Formula & Symmetry & System & Functional & ΔE$_{rxn}$ for hydrolytic decomposition yielding H$_{2}$S [eV per H₂O] \\
\hline
Cu$_{2}$HgSiS$_{4}$ & Pmn2$_{1}$, no. 31 & anion: S & r2SCAN & -1.21 \\
Ca$_{18}$Ga$_{17}$SbSe$_{18}$S$_{27}$ & P3m1, no. 156 & anion: S & vdW-DF-cx & 0.08 \\
ordered Hg$_{0.2}$Cd$_{0.8}$S & R3m, no. 160 & anion: S & r²SCAN+rVV10 & 0.49 \\
MgZnSeS & P3m1 & anion: S & r2SCAN & -0.50 \\
AgZn2InS4 & I-42m & anion: S & r2SCAN & 0.12 \\
SiSeS & P2$_{1}$/c, no. 14 & anion: S & r²SCAN+rVV10 & -1.18 \\
Cu2CdSnTe2S2 & Fmm2 & anion: S & r²SCAN+rVV10 & 0.11 \\
AgZn$_{3}$InS$_{5}$ & P1, no. 1 & anion: S & r²SCAN+rVV10 & 0.07 \\